Computed values

Ag2SrSiSe2S2 in C2 by r2SCAN (remark: signs depend on the cell's orientation) -> EO coefficient r43 -2.72 pm/V, EO coefficient r32 -2.45 pm/V, EO coefficient r12 2.04 pm/V, EO coefficient r61 2.03 pm/V, EO coefficient r41 0.80 pm/V, EO coefficient r63 -0.76 pm/V
TaMgLaCaO6 in Pc by r2SCAN (remark: signs depend on the cell's orientation) -> EO coefficient r42 -3.13 pm/V, EO coefficient r23 -2.86 pm/V, EO coefficient r51 2.45 pm/V, EO coefficient r13 2.37 pm/V, EO coefficient r11 -1.19 pm/V, EO coefficient r31 1.19 pm/V
Bi3Se5O14F in P21 by r2SCAN (remark: signs depend on the cell's orientation) -> EO coefficient r22 2.27 pm/V, EO coefficient r61 1.64 pm/V, EO coefficient r52 0.75 pm/V, EO coefficient r12 0.75 pm/V, EO coefficient r32 -0.60 pm/V, EO coefficient r43 -0.24 pm/V
MoWSe4 in P-6m2 by r²SCAN and r²SCAN+rVV10 (remark: signs depend on the cell's orientation) -> EO coefficient r22 0.26 pm/V
NaB(OH)4 in P212121 by r2SCAN (remark: signs depend on the cell's orientation) -> EO coefficient r52 0.67 pm/V, EO coefficient r41 0.46 pm/V, EO coefficient r63 0.38 pm/V
Al2CaSrSi2N6 in P1 by r2SCAN (remark: signs depend on the cell's orientation) -> EO coefficient r11 -1.42 pm/V, EO coefficient r13 -0.43 pm/V, EO coefficient r31 -0.37 pm/V, EO coefficient r51 -0.32 pm/V, EO coefficient r53 -0.32 pm/V, EO coefficient r52 -0.29 pm/V
SrCaGa4O8 in Imm2 by r2SCAN (remark: signs depend on the cell's orientation) -> EO coefficient r51 -1.39 pm/V, EO coefficient r13 -1.23 pm/V, EO coefficient r42 -1.20 pm/V, EO coefficient r23 -0.86 pm/V, EO coefficient r33 0.76 pm/V
Cd2Si2AsP3 in C2 by r2SCAN (remark: signs depend on the cell's orientation) -> EO coefficient r63 -2.05 pm/V, EO coefficient r22 -0.14 pm/V
Zr5Sc2O13 in R3 by r2SCAN (remark: signs depend on the cell's orientation) -> EO coefficient r13 0.86 pm/V, EO coefficient r33 0.38 pm/V, EO coefficient r51 0.16 pm/V, EO coefficient r22 -0.16 pm/V, EO coefficient r11 -0.15 pm/V, EO coefficient r41 0.03 pm/V
Ge2Se3S in Cm by r²SCAN and r²SCAN+rVV10 (remark: signs depend on the cell's orientation) -> EO coefficient r33 -1.11 pm/V, EO coefficient r11 0.83 pm/V, EO coefficient r42 0.16 pm/V, EO coefficient r31 -0.16 pm/V, EO coefficient r23 0.12 pm/V, EO coefficient r51 -0.12 pm/V
ZnI2O6 in P21 by r2SCAN (remark: signs depend on the cell's orientation) -> EO coefficient r22 -7.96 pm/V, EO coefficient r43 -6.02 pm/V, EO coefficient r61 -5.35 pm/V, EO coefficient r32 -5.06 pm/V, EO coefficient r12 -4.10 pm/V, EO coefficient r63 -0.58 pm/V
As2S5 in Fdd2 by r²SCAN and r²SCAN+rVV10 (remark: signs depend on the cell's orientation) -> EO coefficient r51 -5.33 pm/V, EO coefficient r13 -4.97 pm/V, EO coefficient r33 -2.12 pm/V, EO coefficient r42 0.30 pm/V, EO coefficient r23 0.12 pm/V
gamma-AlLiSiO4 by r2SCAN (remark: signs depend on the cell's orientation) -> EO coefficient r23 -0.15 pm/V, EO coefficient r11 -0.14 pm/V, EO coefficient r42 -0.09 pm/V, EO coefficient r21 0.04 pm/V
BeCd3S4 in P-43m by r2SCAN (remark: signs depend on the cell's orientation) -> EO coefficient r41 -2.31 pm/V
CdZnTeSe in Cc by r²SCAN and r²SCAN+rVV10 (remark: signs depend on the cell's orientation) -> EO coefficient r21 0.13 pm/V, EO coefficient r53 0.12 pm/V, EO coefficient r33 0.00 pm/V, EO coefficient r62 0.00 pm/V
GeI2 in P63mc by r²SCAN and r²SCAN+rVV10 (remark: signs depend on the cell's orientation) -> EO coefficient r51 1.23 pm/V, EO coefficient r33 0.88 pm/V, EO coefficient r13 0.15 pm/V
GaAl2P3O12 in C2 by r2SCAN (remark: signs depend on the cell's orientation) -> EO coefficient r12 -0.55 pm/V, EO coefficient r41 -0.50 pm/V, EO coefficient r61 -0.44 pm/V, EO coefficient r63 -0.40 pm/V, EO coefficient r52 -0.35 pm/V, EO coefficient r22 0.29 pm/V
SnGe4O9 in C2 by r2SCAN (remark: signs depend on the cell's orientation) -> EO coefficient r61 -13.4 pm/V, EO coefficient r63 -7.24 pm/V, EO coefficient r22 -5.82 pm/V, EO coefficient r41 -4.62 pm/V, EO coefficient r43 -3.94 pm/V, EO coefficient r12 -3.00 pm/V
Ba2MoO5 in P1 by r2SCAN (remark: signs depend on the cell's orientation) -> EO coefficient r22 -0.06 pm/V, EO coefficient r51 -0.03 pm/V, EO coefficient r43 -0.03 pm/V, EO coefficient r31 -0.02 pm/V, EO coefficient r63 0.02 pm/V, EO coefficient r33 -0.02 pm/V
AlSiP in R3m by r2SCAN (remark: signs depend on the cell's orientation) -> EO coefficient r33 1.20 pm/V, EO coefficient r13 -0.14 pm/V, EO coefficient r51 -0.11 pm/V, EO coefficient r22 -0.05 pm/V
TiIn2ZnO6 in R3 by r2SCAN (remark: signs depend on the cell's orientation) -> EO coefficient r33 15.1 pm/V, EO coefficient r13 6.35 pm/V, EO coefficient r51 2.85 pm/V, EO coefficient r11 -2.53 pm/V, EO coefficient r22 -0.41 pm/V, EO coefficient r41 0.30 pm/V
Se2S in C2 by r²SCAN and r²SCAN+rVV10 (remark: signs depend on the cell's orientation) -> EO coefficient r61 -13.3 pm/V, EO coefficient r12 -11.5 pm/V, EO coefficient r22 3.74 pm/V, EO coefficient r43 -2.84 pm/V, EO coefficient r63 -2.40 pm/V, EO coefficient r32 -1.30 pm/V
CdMg2Se3 in Cc by r²SCAN and r²SCAN+rVV10 (remark: signs depend on the cell's orientation) -> EO coefficient r51 -0.94 pm/V, EO coefficient r13 -0.83 pm/V, EO coefficient r31 -0.10 pm/V, EO coefficient r53 0.04 pm/V
CdZnSeS in R3m by r2SCAN (remark: signs depend on the cell's orientation) -> EO coefficient r33 -4.47 pm/V, EO coefficient r22 1.94 pm/V, EO coefficient r51 0.75 pm/V, EO coefficient r13 0.42 pm/V